Crystal & Symmetry & Case & Functional & Remark & Result \\
\hline
Sn2S3Se & C2/m & - & LDA & - & E_form -0.4 eV per atom \\
Ir2Si & P-62m & - & rMS-RPBEl & - & cell volume per atom 14 Å³/atom \\
B4NPAs2 & Pm & - & MACE-MPA-0 (machine-learned potential) & doubtful: the cell is unstable against strain in DFT & K0 171 GPa \\
Ba2CuNiGe6 & Amm2 & at 8 GPa & r²SCAN & without LO-TO splitting & highest Γ-point phonon frequency 243 cm⁻¹ \\
LaRu2As2 & I4/mmm & - & PET-OMAD-S (machine-learned potential) & - & elastic stiffness coefficient c44 53.03 GPa; polycrystalline Poisson's ratio ν (Hill average) 0.285; aggregate compressional wave velocity VP 4.693 km/s; polycrystalline shear wave velocity 2.574 km/s; elastic-constant Debye temperature TD 324.1 K \\
MoSnS3Se & C2/m & - & HSE06 & - & E_form -0.4 eV per atom \\
Ge3InGaTe6 & R3m & - & r²SCAN+rVV10 & - & density of electronic states g(E) within roughly 0.4 eV on either side of the Fermi level 0.266 states/eV per atom \\
Si3GeS4Se4 & Imm2 & - & r²SCAN+D3(BJ) & - & computed band gap 1.7 eV \\